* MgTe3 [P-421m, No. 113]: PET-MAD-S 1.6 (machine-learned potential) (remark: without LO-TO splitting) highest optical phonon frequency at Γ 238 cm^-1
* Al5InAsSb5 [Cm, No. 8]: PET-OMAD-S (machine-learned potential) θD^el 261.9 K
* Ge5Sn3 [P3m1]: PET-OMAD-S (machine-learned potential) V/N 27.1 Å^3/atom
* La-4310 (La4Ni3O10) [I4/mmm, No. 139], +0.5% uniaxial strain along [001]: DFT (PBEsol) calculated band-gap energy 0.00 eV
* ordered Ge0.5Si2.5N4 [R-3m, No. 166], +0.75% biaxial strain in the (0001) plane: PET-OMat-S+D3(BJ) (machine-learned potential) strain energy 2.236 meV/atom, mean in-plane stress σ∥ (positive = tensile) 5.513 GPa
* zinc(II) sulfide (ZnS) [P3m1, No. 156]: HSE06@PBE calculated band-gap energy 3.17 eV [observed: ZnS (phase not stated): band gap 3.6 eV (bulk)]
* ordered CdTe0.25S0.75 [P-43m, No. 215], +1.6% uniaxial strain along [111]: DFT (LDA) lowest zone-centre optic mode frequency (negative when imaginary) 45.14 cm^-1
* Ta6BSi2 [P-62m, No. 189]: DFT (PBE) V/N 15.6 Å^3/atom
* PdFe [Pm-3m], at 7.5 GPa: EAM (force field) V/N 12.6 Å^3/atom
* Bi2Se2ICl [Pmn21, No. 31], on the lattice of Bi2S2ICl: PBE+D3(BJ) (remark: doubtful) harmonic average of the effective mass of holes over crystal directions 0.486 m0
* CsAgF2 [P4/mmm, No. 123]: DFT (PBE) V/N 22.9 Å^3/atom
* Rb4PtPd [R-3m, No. 166]: PET-OMat-S (machine-learned potential) shear modulus (VRH average) 4.26 GPa, E_Hill 11.40 GPa, elastic modulus C11 16.99 GPa, elastic modulus C12 8.47 GPa, elastic modulus C13 9.57 GPa, elastic modulus C33 15.83 GPa
* ZrNbF6 [Fm-3m, No. 225]: DFT (PBE) a-axis lattice constant 8.360 Å, crystal density 3.389 g cm⁻³, average nearest-neighbor distance 2.085 Å, shortest Zr–X distance (X in the first shell) 2.083 Å, longest Zr–X distance (X = first-shell neighbor) 2.083 Å
* Ti3MoRuCo [P4mm, No. 99], -0.5% biaxial strain in the (001) plane: MACE-MPA-0 (machine-learned potential) strain energy 0.786 meV/atom, mean in-plane stress σ∥ (positive = tensile) -1.736 GPa
* PbO-type iron monotelluride: r²SCAN+rVV10 (remark: doubtful: the cells may be in different spin or electronic states, so their differences needn't come from the stated change) K0 33 GPa
* B2 MgSc [Pm-3m], -2% uniaxial strain along [110]: r²SCAN+rVV10 V/N 22.9 Å^3/atom
* Ta3VO10 [Pm, No. 6], +1.5% biaxial strain in the (001) plane: DFT (PBEsol) harmonic average of the effective mass of holes over crystal directions 2.907 m0, strain energy 4.659 meV/atom, mean in-plane stress σ∥ (positive = tensile) 3.949 GPa
* ordered Sn0.25Si0.25Ge0.5 [Cm, No. 8], +2% biaxial strain in the (001) plane: WC V/N 25.8 Å^3/atom
* KMgBO3 [P63/mmc, No. 194]: DFT (PBEsol) harmonic average of the effective mass of holes over crystal directions 1.249 m0, shear modulus (VRH average) 44.52 GPa, E_Hill 117.4 GPa, ν (Hill average) 0.319
* Al2TaNbO8 [Cm, No. 8], -3% biaxial strain in the (001) plane: DFT (LDA) (remark: doubtful) harmonic average of the effective mass of holes over crystal directions 2.953 m0
* InBN2 [R3m]: DFT (PBEsol) harmonic average of the effective mass of holes over crystal directions 0.341 m0
* TaNbN2 [C2], -3.6% uniaxial strain along [100]: DFT (LDA) (remark: doubtful: the gap is so narrow that the bands may be inverted) harmonic average of the effective mass of holes over crystal directions 0.742 m0
* Ba2SrSn3O9 [Cmmm, No. 65]: rigid-ion Morse (force field) lowest zone-centre optic mode frequency (negative when imaginary) 87.28 cm^-1
* HfTiSi2O8 [Pm], -3% biaxial strain in the (001) plane: PET-MAD-S 1.6 (machine-learned potential) strain energy 22.40 meV/atom, mean in-plane stress σ∥ (positive = tensile) -12.64 GPa